At the r2SCAN on r2SCAN+rVV10 geometries level, a Cl atom (in Cl3Ti; bonded to Ti, and to Ti of the surface) of the adsorbed product of the step O-H* + TiCl4 → O-TiCl3* + HCl on TiO2(001) (anatase, hydroxylated, terminal OH at 4.7 nm⁻²) (areal coverage of 0.78 per square nanometer) (remark: the real surface's full reconstruction is left out; the product may have lower forms) shows an adsorbate's gain of Bader electrons with the core hole (which overstates the charge transfer) of 0.28.